Calculated properties

Q: What does PBEsol give for the neutral hydrogen interstitial (H_i) in beta-copper monoiodide (space group No. 186) (supercell of 36 atoms, under iodine-rich conditions)?
A: The defect formation enthalpy ΔH_f is 0.77 eV.

Task: estimate the LDA result for the neutral hydrogen interstitial (H_i) in trigonal InGa3B2P6 (space group No. 156) (36-atom supercell, referenced to the pure elements) (remark: doubtful: it includes the strain energy of another functional's geometry).
Answer: defect formation enthalpy ΔH_f -0.17 eV

Task: estimate the LDA result for a neutral germanium-on-selenium antisite defect (Ge_Se) (next to 3 Sb) in rhombohedral GeSb2Se2Te2 (space group No. 160) (28-atom supercell, referenced to the pure elements) (remark: doubtful: it includes the strain energy of another functional's geometry).
Answer: defect formation enthalpy ΔH_f 0.93 eV

Q: What does PBEsol give for a neutral Mn-on-Mg antisite (site 2 of 2) in Mg3Mn2O5 (space group C2/m) (30-atom cell, from the pure elements) (remark: not the ground state; doubtful)?
A: The defect formation enthalpy ΔH_f is 3.31 eV.

Q: What does LDA give for a neutral O vacancy (site 1 of 2) in HfZrGe2O8 (space group I-4) (24-atom cell, from the pure elements) (remark: doubtful: it includes the strain energy of another functional's geometry)?
A: The defect formation enthalpy ΔH_f is 4.47 eV.

Task: estimate the MACE-MPA-0 (machine-learned potential) result for the neutral titanium vacancy (V_Ti) in orthorhombic ZrTiSi4 (space group No. 38) (30-atom supercell, referenced to the pure elements).
Answer: defect formation enthalpy ΔH_f 3.26 eV

Q: What does r2SCAN give for a neutral antimony-on-gallium antisite defect (Sb_Ga) in rhombohedral In3GaSbP3 (space group No. 160) (32-atom supercell, referenced to the pure elements)?
A: The defect formation enthalpy ΔH_f is 1.93 eV.

Q: What does revPBE give for a neutral In vacancy in AlInO3 (space group R32) (40-atom cell, from the pure elements) (remark: doubtful: it includes the strain energy of another functional's geometry)?
A: The defect formation enthalpy ΔH_f is 6.39 eV.

Q: What does PBEsol+D3 give for the neutral lithium interstitial (Li_i) in rhombohedral GaAlP2 (space group No. 160) (32-atom supercell, referenced to the pure elements) (remark: doubtful: it includes the strain energy of another functional's geometry)?
A: The defect formation enthalpy ΔH_f is 0.21 eV.

Task: estimate the PBEsol result for neutral interstitial nitrogen (N_i) in rhombohedral TiNbCN (space group No. 160) (28-atom supercell, referenced to the pure elements).
Answer: defect formation enthalpy ΔH_f 3.13 eV

Task: estimate the r2SCAN result for a neutral calcium-on-magnesium antisite defect (Ca_Mg) in monoclinic CaMgH4 (space group No. 11) (24-atom supercell, referenced to the pure elements) (remark: doubtful: it includes the strain energy of another functional's geometry).
Answer: defect formation enthalpy ΔH_f -1.02 eV

Q: What does PBEsol give for a neutral zirconium-on-titanium antisite defect (Zr_Ti) (site 2 of 3) in monoclinic ZrTi3Si4 (space group No. 6) (32-atom supercell, referenced to the pure elements)?
A: The defect formation enthalpy ΔH_f is -0.08 eV.

Q: What does PBE give for a neutral Sc vacancy in ScInAl2N4 (space group P3m1) (32-atom cell, from the pure elements) (remark: doubtful)?
A: The defect formation enthalpy ΔH_f is 9.53 eV.

Task: estimate the PBEsol result for the neutral fluorine interstitial (F_i) in CuAu-ordered AISe (32-atom supercell, referenced to the pure elements).
Answer: defect formation enthalpy ΔH_f -1.19 eV

Q: What does rSCAN give for a neutral F interstitial in Ga5AlP3As3 (space group Pm) (24-atom cell, from the pure elements) (remark: doubtful: it includes the strain energy of another functional's geometry)?
A: The defect formation enthalpy ΔH_f is -2.03 eV.

Task: estimate the optB88-vdW result for the neutral carbon vacancy (V_C) in rhombohedral TiHfCN (space group No. 160) (28-atom supercell, referenced to the pure elements) (remark: doubtful: it includes the strain energy of another functional's geometry).
Answer: defect formation enthalpy ΔH_f 1.77 eV

Task: estimate the PBEsol result for the neutral hydrogen interstitial (H_i) in orthorhombic MgGaAlO4 (space group No. 74) (28-atom supercell, referenced to the pure elements).
Answer: defect formation enthalpy ΔH_f 3.20 eV

Task: estimate the r2SCAN result for neutral interstitial lutetium (Lu_i) in orthorhombic LuSc2F9 (space group No. 65) (24-atom supercell, referenced to the pure elements).
Answer: defect formation enthalpy ΔH_f 1.87 eV

Task: estimate the PET-OMat-S (machine-learned potential) result for a neutral Mo vacancy (site 1 of 2) in TaMoN2 (space group P3m1) (32-atom cell, from the pure elements).
Answer: defect formation enthalpy ΔH_f 1.71 eV

Q: What does PET-OMat-S+D3(BJ) (machine-learned potential) give for the neutral nitrogen vacancy (V_N) in FeOCl-type zirconium nitride bromide (24-atom supercell, referenced to the pure elements)?
A: The defect formation enthalpy ΔH_f is 3.65 eV.

Task: estimate the PBEsol result for a neutral Te vacancy (site 2 of 5) in Bi4P2Te5Se (space group P3m1) (36-atom cell, from the pure elements).
Answer: defect formation enthalpy ΔH_f 1.32 eV

Q: What does AM05 give for the neutral hafnium vacancy (V_Hf) in trigonal Ti2HfCN2 (space group No. 164) (24-atom supercell, referenced to the pure elements) (remark: doubtful: it includes the strain energy of another functional's geometry)?
A: The defect formation enthalpy ΔH_f is 3.88 eV.

Task: estimate the LDA result for a neutral silicon-on-germanium antisite defect (Si_Ge) in rhombohedral Co4GeSi3 (space group No. 146) (32-atom supercell, referenced to the pure elements) (remark: doubtful: it includes the strain energy of another functional's geometry).
Answer: defect formation enthalpy ΔH_f -0.77 eV

Task: estimate the PBEsol result for the neutral hydrogen interstitial (H_i) in rock-salt caesium chloride (supercell of 32 atoms, under cesium-rich conditions).
Answer: defect formation enthalpy ΔH_f 2.23 eV

Task: estimate the PBEsol result for a neutral Cu interstitial in β-Ge3N4 (space group P63/m) (28-atom cell, N-rich) (remark: doubtful: it includes the strain energy of another functional's geometry).
Answer: defect formation enthalpy ΔH_f 3.03 eV

Q: What does SevenNet-0 (machine-learned potential) give for a neutral N vacancy in Cu2NF (space group P-4m2) (32-atom cell, from the pure elements)?
A: The defect formation enthalpy ΔH_f is -1.89 eV.

Q: What does PBE+D3 give for a neutral H interstitial in trigonal Se (space group P3221) (27-atom cell, from the pure elements) (remark: doubtful: it includes the strain energy of another functional's geometry)?
A: The defect formation enthalpy ΔH_f is 0.99 eV.

Q: What does PET-MAD-S 1.6 (machine-learned potential) give for the neutral gallium vacancy (V_Ga) in CuAu-ordered Ga2AsSb (space group No. 115) (32-atom supercell, referenced to the pure elements)?
A: The defect formation enthalpy ΔH_f is 2.45 eV.

Q: What does PET-OMat-S+D3(BJ) (machine-learned potential) give for the neutral nitrogen vacancy (V_N) (next to 1 Ge and 2 Si) in tetragonal GeSi5N8 (space group No. 82) (28-atom supercell, referenced to the pure elements)?
A: The defect formation enthalpy ΔH_f is 3.86 eV.

Q: What does r2SCAN give for a neutral Sc vacancy in ScAlO3 (space group R-3) (40-atom cell, from the pure elements) (remark: doubtful: it includes the strain energy of another functional's geometry)?
A: The defect formation enthalpy ΔH_f is 13.36 eV.

Q: What does PBEsol give for a neutral phosphorus-on-aluminum antisite defect (P_Al) (site 2 of 2) in trigonal Ga2AlP3 (space group No. 156) (36-atom supercell, referenced to the pure elements)?
A: The defect formation enthalpy ΔH_f is 2.83 eV.

Q: What does PET-OMAD-S (machine-learned potential) give for the neutral aluminum vacancy (V_Al) in orthorhombic InAlAsSb (space group No. 25) (32-atom supercell, referenced to the pure elements)?
A: The defect formation enthalpy ΔH_f is 2.33 eV.